According to DFT (r2SCAN), an N dangling bond (backed by three Ga) with added H near the interface of SiO2 on the polar faces of GaN (distance from interface 2 1.1 Å, within GaN, (000-1) N-face in contact with SiO2) (remark: one site in one model; a lower structure may be missing; not checked against measurements) has a binding energy (positive if bound) relative to interstitial H 4.8 Å into the GaN (Fermi level at the VBM of GaN) of 2.17 eV, a binding energy (positive if bound) relative to interstitial H 4.8 Å into the GaN (Fermi level at mid-gap of GaN) of 3.35 eV and a binding energy (positive if bound) relative to interstitial H 4.8 Å into the GaN (Fermi level at the CBM of GaN) of 3.21 eV.